Computed values

Cs2SiCl6 (Fm-3m) by HSE06 hybrid DFT → calculated minimum direct energy gap 4.61 eV
Mo3Ni6Cu (Pmmm) by DFT (PBE) → bulk modulus 219 GPa